r2SCAN gives H at an interstitial site (H$_\text{i}$) in 4H-SiC (4H polytype, charge +1, Cs symmetry) a H-C bond distance at the defect site of 1.112 Å and a total spin magnetic moment of 0 μ_B. HSE06 at r²SCAN's lattice predicts that H at an interstitial site complexed with an Al substitutional (H$_\text{i}$–Al$_\text{C}$) in cubic diamond (C) (charge 0, Cs symmetry) has a H-C bond distance at the defect site of 1.097 Å.